First-principles data

Calculations on Cd$_5$TeS$_4$ in I$\bar{4}$ with r²SCAN+rVV10 yield a ΔE$_f$ of -0.7 eV per atom.